Calculated properties

We ran DFT-r2SCAN on ordered MgYRh₂Sn₀.₅Si₁.₅ (space group P1̄, No. 2) (P-1 order with 42% unlike pairs) and found that its formation energy is -0.87 eV/atom.
We ran WC on BiPtS (space group P2₁3, No. 198) and found that its formation energy is -0.36 eV/atom.